Compound  Symmetry  System  Method  Energy relative to the unstrained cell [meV/atom]  Mean in-plane stress, positive in tension [GPa]
Nb2O5  Pbam, #55  (001) biaxial strain, ε = -0.75%  DFT (r2SCAN)  0.577  -0.714
TiTaGeSi3  C222  -4.5% biaxial strain in the (010) plane, other dimensions held  PET-OMat-S (machine-learned potential)  94.24  -25.26
MgO  -  (111) biaxial strain, ε = +1.2%  DFT (PBE)  2.959  4.351
alpha-GaAsO4  -  (0001) biaxial strain, ε = -1%  SevenNet-l3i5 (machine-learned potential)  0.537  -0.597